Simulation summary

| compound | symmetry | functional | remark | highest zone-center phonon frequency [cm-1] |
|---|---|---|---|---|
| AgCuAl | F$\bar{4}$3m | revPBE | without LO-TO splitting | 228 |